Simulation summary

rev-vdW-DF2//r²SCAN+rVV10 run on clean (110) surface of molybdenum, reaction phenol → OPh* + H* (by O-H scission), simulation cell cross-section 1.12 nm² (remark: not checked against measurements) finished: reaction energy (from the separated reactants to the adsorbed products, with the surface annealed) = -3.79 eV
optB88-vdW//rev-vdW-DF2 run on the reaction CH2C(O)CHNC* → CH2C(CH)O* + CN* on Cu(111) (remark: not checked against measurements) finished: reaction energy (each species adsorbed separately) = 0.38 eV
rev-vdW-DF2 run on the reaction SiClI2* → SiI2* + Cl* on Co/Si-terminated CoSi(100) (remark: not checked against measurements) finished: reaction energy (each species adsorbed separately) = -0.19 eV
RPBE//rev-vdW-DF2 run on decomposition of adsorbed CH2C(O)CHC(C)O to adsorbed CH2C(CH)O and adsorbed CCO on the Ru(0001) surface (remark: not checked against measurements) finished: reaction energy (each species adsorbed separately) = -0.25 eV
rev-vdW-DF2 run on reaction Ti(N(CH3)2)4* + H* → Ti(N(CH3)2)3* + HN(CH3)2* on Si-terminated TiSi(210) (axes b < c < a) (remark: this method puts whole depositions too far uphill) finished: reaction energy (each species adsorbed separately) = -1.27 eV
r²SCAN+rVV10//rev-vdW-DF2 run on reaction Al(dmap)I* → AlI* + dmap* on Al/Ni-terminated NiAl(110), dmap: 1-dimethylamino-2-propoxide (remark: this method puts whole depositions too far uphill) finished: reaction energy (each species adsorbed separately) = 1.03 eV
RPBE//rev-vdW-DF2 run on *AlH(CH3) → *Al(CH3) + *H on the Al/Co-terminated CoAl(110) facet (remark: this method puts whole depositions too far uphill) finished: reaction energy (each species adsorbed separately) = -0.11 eV
r²SCAN+rVV10//rev-vdW-DF2 run on the reaction CH3C(O)NCH2* → CH3C(O)NCH* + H* on Ni(111) (remark: not checked against measurements) finished: reaction energy (each species adsorbed separately) = 0.10 eV
HSE06-D3(BJ)//r²SCAN+rVV10 run on fluorinated m-HfO2(-111), F areal density 18.3 × 10¹⁴ cm⁻², ligand transfer F* + SiCl3(CH3) → Cl* + SiFCl2(CH3), which hands Cl to a top Hf atom (originally bonded to 5 F and 3 O), 1.31 nm^2 surface supercell (remark: not checked against measurements; the product has a lower form; the starting site has a lower form; the surface is metastable, as it has a lower form) finished: reaction energy (from the separated reactants to the separated products) = 0.72 eV, desorption energy of the gaseous product = 1.07 eV
RPBE//rev-vdW-DF2 run on *TiHNCl → *TiNCl + *H on the N/Ti-terminated TiN(100) facet (remark: this method puts whole depositions too far uphill) finished: reaction energy (each species adsorbed separately) = 1.13 eV
rev-vdW-DF2 run on the reaction H2* → 2 H* on Rh(111) (remark: not checked against measurements) finished: reaction energy (each species adsorbed separately) = -0.57 eV
rev-vdW-DF2//r²SCAN+rVV10 run on bare β-Si3N4(0001), reaction ZnEt2 → ZnEt* + Et* (dissociative adsorption), slab area 1.50 nm² per cell (remark: not checked against measurements) finished: reaction energy (from the separated reactants to the product) = -3.82 eV, reaction energy (from the separated reactants to the product, at the best site found) = -3.89 eV
rev-vdW-DF2 run on the reaction AlH(CH3)I* → AlH(CH3)* + I* on Al-terminated Al3Ta(110) (remark: this method puts whole depositions too far uphill) finished: reaction energy (each species adsorbed separately) = 0.31 eV
rev-vdW-DF2//r²SCAN+rVV10 run on amorphous TiO2 film surface with an areal OH density of 4.1/nm², reaction O-[C4H12NSi]* + Ti(NMe2)4 → O-Ti(NMe2)3* + [C4H12NSi]NMe2* (Ti(NMe2)4 = tetrakis(dimethylamido)titanium) at a full inhibitor layer of bis(dimethylamino)dimethylsilane (bound by SiMe2(NMe2)2 + H* → SiC4H12N* + C2H7N; 2.0 per nm²), less one molecule per cell,, simulation cell cross-section 1.46 nm² (remark: not checked against measurements; one patch of a glass that a learned potential made) finished: reaction energy (from the separated reactants to the adsorbed products) = -0.84 eV
optB88-vdW//rev-vdW-DF2 run on IrO(acac)* → IrO* + acac* on Ir(111), acac: acetylacetonate (remark: this method puts whole depositions too far uphill) finished: reaction energy (each species adsorbed separately) = -0.43 eV
optB88-vdW//rev-vdW-DF2 run on surface reaction SiClCH2CHCH2_ads → CH2CHCH2_ads + SiCl_ads at the Ni/Si-terminated (111) surface of NiSi (remark: not checked against measurements; the surface itself rearranges) finished: reaction energy (each species adsorbed separately) = -0.66 eV